Calculated properties

| Crystal | Symmetry | System | Method | Remark | Result | experimental value |
|---|---|---|---|---|---|---|
| Rh2In2Sn | P-3m1 | - | LDA | - | density of states within about 0.2 eV of the Fermi energy 0.458 states/eV per atom | - |
| Ni4SnSiO8 | F-43m | at 4 GPa | PBEsol+DMFT | - | max. long-lived d moment (PM state) 1.872 Bohr magnetons; max. d-shell μ_inst 1.906 Bohr magnetons | - |
| V4AgAlC2 | P-6m2 | - | r²SCAN | - | density of states within about 0.2 eV of the Fermi energy 0.557 states/eV per atom | - |
| C40 CrSi2 | P6222 | +4.5% uniaxial strain along [11-20] | GW (G0W0 from HSE06) | - | computed minimum direct energy gap 0.915 eV | unstrained CrSi2 (P6222): smallest direct gap = 0.67 eV (optical absorption) |
| Ag1 Au4 Hg1 Sc2 Si4 | Imm2 | - | HSE | - | average volume per atom 18.0 Å³/atom | - |
| Au2 Pt3 Rh3 Zn4 | I4/mmm | [001] axis strained uniaxially by -2.4% | HSE | - | average volume per atom 14.5 Å³/atom | - |
| Al1 Ta1 | P4/nmm | - | WC | - | density of states within about 0.2 eV of the Fermi energy 0.633 states/eV per atom; mean Fermi velocity ⟨v_F⟩ 4.723 10⁵ m/s | - |
| In2 N1 Sb1 | P3m1 | fixed In2NAs cell | PET-OMat-S (machine-learned potential) | without LO-TO splitting | maximum zone-center phonon frequency (no LO-TO splitting) 512 cm⁻¹ | - |
| Al2 As3 In2 Sb1 | Pmm2 | - | r²SCAN | - | E_f -0.42 eV per atom | - |
| chalcopyrite CuAlS2 | I-42d | [001] axis strained uniaxially by +3% | r²SCAN | - | lowest optical-branch frequency at the BZ center (negative for an imaginary mode) 84.08 cm⁻¹; average ε_∞ 6.017; mean long-wavelength refractive index 2.453; Δn (n_e − n_o) 0.019 | unstrained CuAlS2 (chalcopyrite, I-42d): refractive index = 2.4 |
| As1 In6 P1 S4 | C2/m | - | GGA-PBEsol | - | θ_D from elastic constants 279.1 K | - |
| Rb2MgCdAs2 | P-4m2 | - | MS2 | - | computed bandgap 0.76 eV | - |
| Nb1 Rh1 Sn1 | F-43m | - | PBEsol on HSE06 bands + SOC | - | orientation-averaged electron mobility at 300 K 713.8 cm² V⁻¹ s⁻¹; hole mobility μ_h at 300 K (averaged over directions) 177.0 cm² V⁻¹ s⁻¹ | - |
| Hf2RuZn | Fm-3m | - | SevenNet-l3i5 (machine-learned potential) | - | longitudinal sound velocity v_l (polycrystalline) 3.657 km/s; v_t (polycrystal) 1.176 km/s; θ_D from elastic constants 153.0 K | - |
| N2 V1 Zr1 | Pmma | - | GGA-PBEsol | - | K_0 277 GPa | - |
| H1 Li1 O3 Y2 | Immm | - | PBEsol+SOC | - | directional harmonic mean hole mass ⟨1/m_h*⟩⁻¹ 0.757 m₀ | - |
| O4 Si1 Zn2 | I-42m | - | GGA-PBEsol | - | elastic stiffness c13 97.84 GPa; elastic stiffness c33 129.9 GPa; elastic stiffness c44 55.12 GPa; Poisson's ratio from the Hill-averaged bulk and shear moduli 0.352; longitudinal sound velocity v_l (polycrystalline) 6.026 km/s; v_t (polycrystal) 2.879 km/s | - |
| Ba2HfPdO6 | Fm-3m | - | BEEF-vdW | doubtful | effective mass of electrons 0.43 m₀ | - |
| C2 In1 Sb1 V4 | P-6m2 | - | HSE | doubtful: it includes the strain energy of another functional's geometry | E_f -0.41 eV per atom | - |
| Ca3 Eu1 Zn2 | P4mm | - | HSE | - | density of states within about 0.2 eV of the Fermi energy 0.564 states/eV per atom; spin polarization around the Fermi energy 17.04 %; VRH shear modulus G 15.34 GPa; isotropic Young's modulus in the Voigt–Reuss–Hill (VRH) scheme 37.62 GPa; elastic stiffness c11 41.22 GPa; elastic stiffness c12 12.43 GPa | - |
| Al1 Ga3 O8 Zn2 | R-3m | biaxially strained by +3% in the (0001) plane | r²SCAN | doubtful: two programs disagree under PBEsol | strain energy per atom 22.33 meV/atom | - |
| Cd1 In1 Pd3 Si1 | R3m | - | HSE03 | - | average volume per atom 16.7 Å³/atom | - |
| Cd1 S2 Sn1 | Amm2 | fixed PbSnS2 cell | r2SCAN+rVV10 | without LO-TO splitting | maximum zone-center phonon frequency (no LO-TO splitting) 247 cm⁻¹ | - |
| Ge4 La1 Ti2 | I4/mmm | - | GGA-PBEsol | - | computed bandgap 0.00 eV | - |